{"compound": "TiRu6Si5", "space_group": "Cmmm, orthorhombic", "method": "MACE-MPA-0 (machine-learned potential)", "cell volume per atom [Å3/atom]": 13}
{"compound": "Sc2ZrPd", "space_group": "P4/mmm", "method": "hybrid DFT (HSE06)", "cell volume per atom [Å3/atom]": 21}
{"compound": "Ti2Pt3S3Se7", "space_group": "P3m1, trigonal", "method": "rev-vdW-DF2", "cell volume per atom [Å3/atom]": 21}
{"compound": "ordered In0.25Al0.75Sb0.25As0.75", "space_group": "P1, triclinic", "method": "DFT-PBEsol", "cell volume per atom [Å3/atom]": 26}